Computed values

HSE06 hybrid DFT gives PbMgSe2 [Cm] a calculated band gap of 1.60 eV.
MACE-MPA-0 (machine-learned potential) predicts that Mg2SnSe4 [Fd-3m] has a shear modulus (Hill average) of 20.04 GPa, a Young's modulus (Hill average) of 52.99 GPa, an elastic constant C11 of 68.21 GPa, an elastic constant C12 of 40.25 GPa, an elastic constant C44 of 25.51 GPa and a Poisson's ratio (Hill average) of 0.322.
rev-vdW-DF2 gives CuInI4 [C2/m] (at 4 GPa) a calculated band gap of 0.00 eV.
DFT (PBEsol) predicts that TiRu6Al [Pmm2] has a density of states within about 0.2 eV of the Fermi level of 0.960 states/eV per atom.
HSE06+D3 gives SnTiBr6 [C2/m] a density of 4.176 g/cm³, a mean distance to the nearest neighbour of 2.554 Å, a lattice constant a of 6.818 Å, a lattice constant b of 11.68 Å, a lattice constant c of 6.736 Å and a β of the conventional cell of 106.7 °.
optB86b-vdW gives Cu3Mg [Pm-3m] a density of states within about 0.2 eV of the Fermi level of 0.309 states/eV per atom, a shear modulus (Hill average) of 43.49 GPa, a Young's modulus (Hill average) of 114.6 GPa, an elastic constant C11 of 134.1 GPa, an elastic constant C12 of 89.98 GPa and an elastic constant C44 of 68.34 GPa.
BEEF-vdW gives AlB2N2P [P3m1] (on the lattice of GaB2N2P) a calculated smallest direct gap of 0.835 eV.
r2SCAN meta-GGA predicts that K2NiF4-type Sr2MoO4 has a volume of 14.1 Å³ per atom.